First-principles data

| crystal | space group | theory | remark | result | experiment |
|---|---|---|---|---|---|
| NbMn | Cmmm | DFT (PBEsol) | - | density of electronic states g(E) within roughly 0.2 eV on either side of the Fermi level 1.107 states/eV per atom; mean carrier speed at the Fermi energy 3.885 10⁵ m/s; spin polarization P close to the Fermi level 34.43 %; max. atomic spin moment ms 0.724 μB | - |
| Sn2CGe | P-6m2 | DFT (r2SCAN) | doubtful: it includes the strain energy of another functional's geometry | ΔEf 1.38 eV per atom | - |
| CuPt-ordered Ga2PAs | R3m | r2SCAN0 | - | calculated minimum direct energy gap 2.790 eV | GaP0.5As0.5 (alloy, F-43m): smallest direct gap 2.04 eV (polycrystal, 1e+17 carriers per cm³, 300 K, electroreflectance) |
| lithium bismuth oxide LiBiO3 | R-3c | r2SCAN+rVV10 | - | electron band mass 0.56 m_0 | - |